Computed values

Crystal	Space group	Theory	Current spin polarization [%]
Pu₃O₅N	No. 15	r²SCAN+U	100
CaMn3V4O12	C2/m	r²SCAN+U	100